DFT results

According to r2SCAN+rVV10, tetragonal (P42/nmc) HfO2 with Gd on 6.25% of the cation sites and compensating vacancies on 1.56% of the O sites (clamped to the polar phase's (001) plane at +2% biaxial strain, in its own lowest orientation, one quasi-random Hf30Gd2O63 cell) (remark: the tetragonal cell is distorted, and is tetragonal only on average) has a mean bond length around Gd of 2.359 angstrom.